Calculated properties

Task: estimate the HSE06 result for an O vacancy near the interface of amorphous Al2O3 on bixbyite In2O3(001) (5.2 Å into the amorphous Al2O3 from interface 1) (remark: one site in one model; shallow levels aren't counted; the defect moves or rebonds away from this site; a lower structure may be missing).
Answer: equilibrium charge state at any Fermi energy within the band gap of bixbyite-phase In2O3 2 e